Simulation summary

crystal & space group & functional & inverse range of the screening [Å⁻¹] \\
\hline
LiAlO$_{2}$ & P$\bar{4}$m2, #115 & a fit to the RPA's screening (on r²SCAN's bands) & 1.39 \\